Simulation summary

- magnesium scandium selenide (I-42m): PBEsol formation energy per atom -1.3 eV/atom
- indium(III) arsenide (I4/m): PBEsol formation energy per atom 0.1 eV/atom; vs measured: InAs (F-43m): formation enthalpy -58.6 kJ/mol (298 K)
- TiAg2Au (I4/mmm): MACE-MPA-0 (machine-learned potential) volume per atom 17 Å³ per atom
- HfRuIrAl (F-43m): HSEsol calculated electronic band gap 0.6 eV